Computed values

Compound, Space group, Theory, Lowest optical phonon at the zone centre (negative if imaginary) [cm⁻¹]
HfRuFe4, F-43m, MACE-MPA-0 (machine-learned potential), 95.43
VNi5, C2/m, MEAM (force field), 160.7